DFT results

1. delafossite CuGaO2 in R-3m, interstitial Cu, in the growth that favours it most: r²SCAN with HSE06 band edges formation energy with the Fermi level at midgap 2.57 eV
2. AgIn2SbTe2 in Cmc21, In vacancy, in the growth that favours it most: r²SCAN+rVV10 with HSE06 band edges (remark: further charges may be stable) formation energy with the Fermi level at midgap 0.86 eV
3. cubic boron arsenide in F-43m, #216, V_B, in the growth limit that most favours this defect: r²SCAN with HSE06 band edges (remark: further charges may be stable) formation energy with the Fermi level at midgap 2.42 eV
4. ZnGa2S4 (zinc thiogallate) in P-42m, #111, Eu_Zn, in the growth limit that most favours this defect: r²SCAN with HSE06 band edges formation energy with the Fermi level at midgap 2.01 eV
5. W2MoSe6 in P-6m2, Nb on W's site, in the growth that favours it most: r²SCAN+rVV10 with HSE06 band edges formation energy with the Fermi level at midgap -0.18 eV
6. MgCu2O4 in I4_1/a, #88, Mg_i, chemical potentials set by the host's decomposition products: r²SCAN with HSE06 band edges (remark: further charges may be stable) formation energy with the Fermi level at midgap 2.85 eV
7. skutterudite Co2Ge3S3, Br_S, 18f site at (0.05, 0.45, 0.1), most favorable growth conditions for the defect: r²SCAN with HSE06 band edges (remark: further charges may be stable) formation energy with the Fermi level at midgap 1.80 eV
8. Ba2Hf3O8 in C2/m, interstitial H, in the growth that favours it most: r²SCAN with HSE06 band edges formation energy with the Fermi level at midgap 0.76 eV
9. Ca2Mg2GeSi in P4mm, La on Ca's site, site 1a at 0 0 0, in the growth that favours it most: r²SCAN with HSE06 band edges formation energy with the Fermi level at midgap 0.18 eV
10. LaHPo in P-6m2, Mg on La's site, in the growth that favours it most: r²SCAN with HSE06 band edges formation energy with the Fermi level at midgap 2.50 eV
11. chalcopyrite MgSnAs2 in I-42d, interstitial H, in the growth that favours it most: r²SCAN+rVV10 with HSE06 band edges formation energy with the Fermi level at midgap 1.44 eV
12. Cd2ZnSe2S in Cmc21, S on Se's site, in the growth that favours it most: r²SCAN+rVV10 with HSE06 band edges formation energy with the Fermi level at midgap 0.04 eV
13. FeSi4P4 in P1, #1, Se_P, lattice site 1a (0.16 0.01 0.31), growth environment most favourable for its incorporation: r²SCAN with HSE06 band edges formation energy with the Fermi level at midgap 0.78 eV
14. ordered In0.75Ga0.25P in P-43m, #215, V_In, in the growth limit that most favours this defect: r²SCAN with HSE06 band edges (remark: further charges may be stable) formation energy with the Fermi level at midgap 2.74 eV
15. CdCN2 (cadmium cyanamide) in R-3m, #166, S_N, chemical potentials set by the host's decomposition products: r²SCAN with HSE06 band edges formation energy with the Fermi level at midgap 3.36 eV
16. kyawthuite (BiSbO4) in C2/c, interstitial Bi, in the growth that favours it most: r²SCAN with HSE06 band edges (remark: further charges may be stable) formation energy with the Fermi level at midgap 2.64 eV
17. ordered In0.125Al0.875N in Cm, #8, Al_i, chemical potentials set by the host's decomposition products: r²SCAN with HSE06 band edges formation energy with the Fermi level at midgap 6.42 eV
18. CdErCsTe3 in Cmcm, #63, Mg_Er, in the growth limit that most favours this defect: r²SCAN+rVV10 with HSE06 band edges (remark: further charges may be stable) formation energy with the Fermi level at midgap -0.06 eV
19. CdBiS2Br in C2/m, #12, Sn_Bi, in the growth limit that most favours this defect: r²SCAN with HSE06 band edges (remark: further charges may be stable) formation energy with the Fermi level at midgap 0.53 eV
20. CdCuAgSiTe4 in I-4, #82, V_Ag, in the growth limit that most favours this defect: r²SCAN+rVV10 with HSE06 band edges formation energy with the Fermi level at midgap -0.07 eV
21. černýite (copper cadmium tin sulfide), V_Cu, in the growth limit that most favours this defect: r²SCAN with HSE06 band edges formation energy with the Fermi level at midgap 0.58 eV
22. Ga2Ca3P4 in C2/c, #15, P_Ga, in the growth limit that most favours this defect: r²SCAN with HSE06 band edges (remark: further charges may be stable) formation energy with the Fermi level at midgap 1.86 eV
23. Cu2GaAlO4 in P-3m1, Ga on Al's site, in the growth that favours it most: r²SCAN with HSE06 band edges formation energy with the Fermi level at midgap 0.06 eV
24. kyanite-type Al2GeO5, N_O, Wyckoff 2i, x = 0.25, y = 0.51, z = 0.73, growth conditions giving the defect its lowest formation energy: r²SCAN with HSE06 band edges (remark: further charges may be stable) formation energy with the Fermi level at midgap 2.96 eV